HSE06 predicts that the Zn–Cr complex (Zn_Si–Cr_i) in diamond cubic silicon (charge -1, spin 5/2, about C3v symmetry, nucleus: Si with 4 Si at 2.36 to 2.41 Å and 1 Cr at 2.77 Å, 2.77 Å from the atom with the most spin, mean of 3 alike) (remark: the isotropic part lacks core polarization) has a ²⁹Si Fermi contact term of 1.50 MHz and a ²⁹Si anisotropic hyperfine parameter b (with A∥ = a + 2b) of -1.27 MHz.
PBEsol on HSE06 geometries predicts that Ru on the Si site in 4H-silicon carbide (4H polytype, charge -1, spin 1/2, on the hexagonal site of Si, about Cs symmetry, nucleus: Si with 4 C at 1.86 to 1.90 Å, 3.09 Å from the atom with the most spin) (remark: the isotropic part lacks core polarization) has a ²⁹Si Fermi contact term of -21.9 MHz and a ²⁹Si anisotropic hyperfine parameter b (with A∥ = a + 2b) of -1.11 MHz.